DFT-PBEsol run on AgSnSb (P4/nmm, tetragonal) finished: lowest zone-center optical phonon frequency (negative if imaginary) = 29.16 cm⁻¹
DFT-PBEsol run on Al3NiIr2Ti3 (P-62m, hexagonal) finished: lowest zone-center optical phonon frequency (negative if imaginary) = 98.14 cm⁻¹
DFT-HSE06 run on Ga5PdSc3 (P-62m, hexagonal) finished: lowest zone-center optical phonon frequency (negative if imaginary) = 97.60 cm⁻¹
DFT-r2SCAN run on Cd3ZnS3Se (P3m1, trigonal), pressure: 1 GPa finished: lowest zone-center optical phonon frequency (negative if imaginary) = 31.25 cm⁻¹
DFT-r2SCAN run on beta-AlAgO2, uniaxial [001] strain of +3% finished: lowest zone-center optical phonon frequency (negative if imaginary) = 50.81 cm⁻¹, mean high-frequency relative permittivity = 3.893, mean long-wavelength refractive index = 1.973
PET-OMAD-S (machine-learned potential) run on SnPb5S2Te4 (Pm, monoclinic), biaxially strained by -1.2% in the (100) plane finished: lowest zone-center optical phonon frequency (negative if imaginary) = 27.22 cm⁻¹
DFT-PBEsol run on cubic FeBaO3 (Pm-3m, cubic) finished: lowest zone-center optical phonon frequency (negative if imaginary) = 170.7 cm⁻¹
PET-OMAD-S (machine-learned potential) run on ordered Mg0.75Zn0.25Se (P-43m, cubic) finished: lowest zone-center optical phonon frequency (negative if imaginary) = 64.99 cm⁻¹
HISS+SOC run on CuNaC2 (P4/mmm, tetragonal) finished: lowest zone-center optical phonon frequency (negative if imaginary) = 104.7 cm⁻¹
DFT-PBEsol run on Sn2ZnY (P4/nmm, tetragonal), (001) biaxial strain, ε_∥ = +1%, ε_⊥ = 0 finished: lowest zone-center optical phonon frequency (negative if imaginary) = 53.87 cm⁻¹
DFT-r2SCAN run on Mn2ZrO6 (P-31m, trigonal) (remark: not the ground state) finished: lowest zone-center optical phonon frequency (negative if imaginary) = 197.6 cm⁻¹
DFT-PBEsol run on ordered Mg0.5Zn0.5La (P4/mmm, tetragonal) finished: lowest zone-center optical phonon frequency (negative if imaginary) = 84.51 cm⁻¹, phonon-limited in-plane resistivity ρ_ab at 300 K = 60.16 micro-ohm cm, phonon-induced electrical resistivity in the c direction at 300 K = 35.81 micro-ohm cm, electron-phonon interaction constant lambda = 0.522, mean free path l_e of conduction electrons at 300 K = 3.538 nm
PET-OMat-S (machine-learned potential) run on Ga2NiRhBa (I-4m2, tetragonal) finished: lowest zone-center optical phonon frequency (negative if imaginary) = 90.94 cm⁻¹
DFT-PBEsol run on GaZnIr2 (P4/mmm, tetragonal) finished: lowest zone-center optical phonon frequency (negative if imaginary) = 97.02 cm⁻¹, phonon-limited in-plane resistivity ρ_ab at 300 K = 3.038 micro-ohm cm, phonon-induced electrical resistivity in the c direction at 300 K = 3.284 micro-ohm cm, electron-phonon interaction constant lambda = 0.122, mean free path l_e of conduction electrons at 300 K = 36.79 nm
DFT-HSE06 run on Hf3Sn (P63/mmc) finished: lowest zone-center optical phonon frequency (negative if imaginary) = 50.28 cm⁻¹
DFT-PBEsol run on Al3Ti6C2N (Cm, monoclinic), biaxially strained by -2.4% in the (010) plane finished: lowest zone-center optical phonon frequency (negative if imaginary) = 180.2 cm⁻¹
r2SCAN+D3(BJ) run on PtTiS3Se (P3m1, trigonal), biaxially strained by +1.6% in the (0001) plane finished: lowest zone-center optical phonon frequency (negative if imaginary) = 35.12 cm⁻¹
MACE-MPA-0 (machine-learned potential) run on HIrS2 (R3m, rhombohedral) (remark: doubtful: it relaxed to a cell whose proportions differ from the given one's by over 8%) finished: lowest zone-center optical phonon frequency (negative if imaginary) = 259.5 cm⁻¹
r2SCAN+rVV10 run on Si2S (Cmcm, orthorhombic), pressure: 2 GPa finished: lowest zone-center optical phonon frequency (negative if imaginary) = 74.53 cm⁻¹
DFT-PBEsol run on AlTa2C MAX phase (P6_3/mmc, hexagonal) finished: lowest zone-center optical phonon frequency (negative if imaginary) = 64.27 cm⁻¹
DFT-PBEsol run on NiB (Cmcm, orthorhombic), +3% [010]/[100] shear strain finished: lowest zone-center optical phonon frequency (negative if imaginary) = 208.1 cm⁻¹
DFT-r2SCAN run on Cs2MgI2Cl2 (I4/mmm), -1.5% uniaxial strain along [100] finished: lowest zone-center optical phonon frequency (negative if imaginary) = 14.70 cm⁻¹, mean high-frequency relative permittivity = 2.995, mean long-wavelength refractive index = 1.731
DFT-r2SCAN run on ilmenite-type SnZnO3, biaxially strained by +3% in the (0001) plane finished: lowest zone-center optical phonon frequency (negative if imaginary) = 105.0 cm⁻¹, mean high-frequency relative permittivity = 4.455, mean long-wavelength refractive index = 2.111
HSE12 run on Ga2Te5 (I4/m, tetragonal) finished: lowest zone-center optical phonon frequency (negative if imaginary) = 65.92 cm⁻¹
DFT-r2SCAN run on Ir3Co2Ti3 (P-62m, hexagonal), uniaxial [0001] strain of -1.2% finished: lowest zone-center optical phonon frequency (negative if imaginary) = 86.48 cm⁻¹
rVV10 run on SnTiS3Se (Pm, monoclinic), pressure: 8 GPa finished: lowest zone-center optical phonon frequency (negative if imaginary) = 63.71 cm⁻¹
DFT-r2SCAN run on NiAg4Sn (C2/m), on the lattice of PdAg4Sn finished: lowest zone-center optical phonon frequency (negative if imaginary) = 39.02 cm⁻¹
DFT-PBEsol run on Hf2Mo (Cmcm), +2% uniaxial strain along [010], other dimensions held finished: lowest zone-center optical phonon frequency (negative if imaginary) = 73.08 cm⁻¹
MACE-MPA-0 (machine-learned potential) run on GaBaN (P4/nmm, tetragonal) finished: lowest zone-center optical phonon frequency (negative if imaginary) = 38.74 cm⁻¹
DFT-r2SCAN run on LaOH (R-3m, rhombohedral), at the lattice parameters of AcOH finished: lowest zone-center optical phonon frequency (negative if imaginary) = 86.36 cm⁻¹, mean high-frequency relative permittivity = 4.176, mean long-wavelength refractive index = 2.044, linear birefringence (e-ray index minus o-ray index) = -0.002
DFT-PBEsol run on L12 Cu3Pd (Pm-3m, cubic), pressure: 3 GPa finished: lowest zone-center optical phonon frequency (negative if imaginary) = 157.3 cm⁻¹
SOGGA11 run on Cu2Ti (P6/mmm, hexagonal) finished: lowest zone-center optical phonon frequency (negative if imaginary) = 60.54 cm⁻¹